Compound	Theory	Remark	Result
orthorhombic PdSi(101)/monoclinic Lu2SiO5(20-1) contact	r2SCAN+rVV10 with HSE06 band edges	this method failed a lab check: a barrier's change between two metals on one substrate	electron injection barrier 2.54 eV; hole injection barrier 3.98 eV
Ta(110) on fluorite-type CaF2(111)	r2SCAN+rVV10 with HSE06 band edges	-	electron injection barrier 3.18 eV
hexagonal Zr(0001)/cubic SiGe(110) contact	r2SCAN+rVV10 with HSE06 band edges	this method failed a lab check: a barrier's change between two metals on one substrate	electron injection barrier 0.612 eV; hole injection barrier 0.397 eV
hexagonal NbB2(0001)/cubic InP(111)B contact	r2SCAN+rVV10 with HSE06 band edges	this method failed a lab check: a barrier's change between two metals on one substrate	electron injection barrier 0.146 eV; hole injection barrier 1.24 eV
InP(110)/Ba interface	r2SCAN with HSE06 band edges	this method failed a lab check: a barrier's change between two contacts on one III–V crystal; this method failed a lab check: a barrier's change between two nitrides or other such compounds on Si or Ge	electron injection barrier 0.122 eV; hole injection barrier 1.21 eV
cubic NbN(100)/cubic CaSe(100) contact	r2SCAN+rVV10 with HSE06 band edges	this method failed a lab check: a barrier's change between two metals on one substrate	electron injection barrier 0.538 eV; hole injection barrier 2.31 eV
TaN(11-20) [P-6m2]/monoclinic AlGa3N4(010) [wurtzite (11-20)] contact	r2SCAN+rVV10 with HSE06 band edges	this method failed a lab check: a barrier's change between two metals on one substrate	electron injection barrier 1.60 eV; hole injection barrier 2.14 eV
hexagonal Mg(0001)/cubic InP(111)A contact, coincidence cell 2	r2SCAN+rVV10 with HSE06 band edges	this method failed a lab check: a barrier's change between two metals on one substrate	electron injection barrier 0.297 eV; hole injection barrier 1.08 eV
TaN(10-11) [P-62m]/cubic BeS(110) contact	r2SCAN+rVV10 with HSE06 band edges	this method failed a lab check: a barrier's change between two metals on one substrate	electron injection barrier 1.07 eV; hole injection barrier 3.01 eV
R32 Ni3S2(21-31) on I4/mmm Nd2O2Te(103)	r2SCAN+rVV10 with HSE06 band edges	this method failed a lab check: a barrier's change between two metals on one substrate; 4f levels left out	electron injection barrier 1.96 eV; hole injection barrier 0.216 eV
fcc Au(110)/cubic Ag2O(110) contact, coincidence cell 2	r2SCAN+rVV10 with HSE06 band edges	this method failed a lab check: a barrier's change between two metals on one substrate	electron injection barrier 0.422 eV; hole injection barrier 0.609 eV
rhombohedral Sb(0001)/α-BiTaO4(010) contact	r2SCAN+rVV10 with HSE06 band edges	this method failed a lab check: a barrier's change between two metals on one substrate	electron injection barrier 2.25 eV; hole injection barrier 1.97 eV